Calculated properties

We ran rigid-ion Morse (force field) on cubic Sn3ZrBa4O12 (Im-3m, #229) (remark: without LO-TO splitting) and found that its highest Γ-point phonon frequency is 817 cm⁻¹.